First-principles data

crystal & space group & system & functional & remark & result & experiment \\
\hline
BaPd2Sb2 (barium palladium antimonide) & I4/mmm, tetragonal & uniaxial strain ε = +2.4% along [100] & r2SCAN & - & calculated band gap E_g 0.0 eV & - \\
Mn8O & Fm-3m & - & vdW-DF-cx & doubtful & formation enthalpy -0.3 eV/atom & - \\
Hg2CdS2Se & R3m, rhombohedral & -1.5% equibiaxial strain in (0001) & PBEsol & - & V/N 26 Å³/atom & - \\
NiRbO6I & P312, trigonal & at p = 4.5 GPa & r2SCAN & - & V/N 14 Å³/atom & - \\
rubidium manganese trichloride & P4/mbm, tetragonal & 120° spin-spiral state & HSE06 & - & maximum site-projected spin moment 4.574 Bohr magnetons; relative total energy (ferromagnetic start = 0) -20.96 meV per Mn atom & RbMnCl3 (phase not stated): ordered moment 3.9 μB (for Mn, 4.2 K, from (100)+(003)+(101) magnetic lines, neutron diffraction) \\
MgPb3Sn2Se6 & P3m1 & - & PET-OMat-S (machine-learned potential) & - & bulk modulus B 47 GPa & - \\
CS2 & P42/mnm & - & rVV10 & - & V/N 26 Å³/atom & - \\
wurtzstannite HgCu2GeS4 & - & under biaxial strain of +2.25% in the (010) plane, other dimensions fixed & r2SCAN & - & average in-plane stress (tensile positive) 3.612 GPa & - \\
RbKMnF6 (rubidium potassium manganese fluoride) & F-43m, cubic & parallel (FM) spin order & HSE06 & - & maximum site-projected spin moment 2.889 Bohr magnetons & - \\
MgCdZn5O7 (magnesium cadmium zinc oxide) & R3m, rhombohedral & - & HSE06 & - & calculated minimum direct band gap 1.962 eV & - \\
GaLiNaSbS4 & P2/m, monoclinic & - & PET-OMAD-S (machine-learned potential) & - & G_VRH 29.66 GPa; VRH Young's modulus 73.89 GPa; Poisson's ratio ν_H in the Hill approximation 0.245; polycrystalline longitudinal sound velocity 4.806 km s⁻¹; S-wave velocity of the polycrystalline material 2.792 km s⁻¹; Debye temperature derived from elastic moduli 345.2 K & - \\
Cu-Pt-Ni compound CuPt4Ni3 & I4/mmm, tetragonal & - & MACE-MPA-0 (machine-learned potential) & - & min. optical phonon freq. at Γ (imag. as negative) 77.28 cm-1 & - \\
silicon monotelluride & Cmc21, orthorhombic & - & SCAN0 & - & calculated band gap E_g 1.8 eV & SiTe (amorphous): optical gap 1.24 eV (mobility edge to mobility edge transition, pump-probe reflectivity) \\
gadolinium trihydride & P63/mmc, hexagonal & - & PBEsol & - & DOS near E_F (about ±0.2 eV) 0.039 states/eV per atom; spin polarization near E_F 32.35 %; maximum site-projected spin moment 6.799 Bohr magnetons & - \\
Ti-Mo-Ni compound Ti2MoNi & Fm-3m, cubic & - & PET-OMat-S (machine-learned potential) & - & formation enthalpy -0.3 eV/atom & - \\
ZrAuF6 (zirconium gold fluoride) & Fm-3m, cubic & - & LAK & doubtful: it includes the strain energy of another functional's geometry & formation enthalpy -2.9 eV/atom & - \\
Cu-Nb-Mo compound CuNbMo14 & Cmmm, orthorhombic & at p = 2 GPa & MACE-MPA-0 (machine-learned potential) & - & V/N 16 Å³/atom & - \\
B2 RuTa & - & - & LDA & - & DOS near E_F (about ±0.2 eV) 1.492 states/eV per atom; average electron speed at the Fermi level 3.601 10⁵ m/s & - \\
Ni4Mo3WS16 & C2 & - & r2SCAN & - & formation enthalpy -0.4 eV/atom & - \\
PdNi3Ge2 & P4mm & - & LDA & - & V/N 12 Å³/atom & - \\
MgCd2Cl6 (magnesium cadmium chloride) & C2/m, monoclinic & at the lattice parameters of MgZn2Cl6 & HSE06 & doubtful & hole eff. mass (directional harmonic avg.) 2.164 m0 & - \\
Mg-Co-Al compound Mg5Co6Al & Immm, orthorhombic & - & r2SCAN & - & formation enthalpy 0.2 eV/atom & - \\
Ti3MoRu3Co & P4mm & - & r2SCAN & - & bulk modulus B 228 GPa & - \\
Zr3SiN & Cmcm & - & PBEsol & - & min. optical phonon freq. at Γ (imag. as negative) 128.6 cm-1 & - \\